First-principles data

- amorphous indium gallium oxide with an atomic In:Ga ratio of 3:1, In atom (bonded to 4 O and 1 H; to 5 O without the defect; 1.86 Å from the defect) at interstitial H (charge -1; as H on metal; nearest metals In at 1.8 Å, In at 1.9 Å, Ga at 3.1 Å, In at 3.2 Å and In at 3.4 Å): r2SCAN meta-GGA (remark: not checked against measurements; a learned potential made the glass; usually not the lowest form at this charge; includes a lasting rearrangement of the glass; without the cell's charged background, about 0.2 eV higher per unit of positive charge; with the core hole its sign may differ) initial-state chemical shift of the In 1s binding energy from its mean in the defect-free film 0.51 eV, initial-state In 1s core-level shift (CLS) from the same atom's binding energy in the pristine structure 0.49 eV